DFT results

Crystal & Functional & Energy difference ΔE with respect to the starting configuration [eV] \\
\hline
Si: silicon with 1 As, 1 F and 2 H added, and 2 Si removed, structure 132d6e & PBEsol & -0.37 \\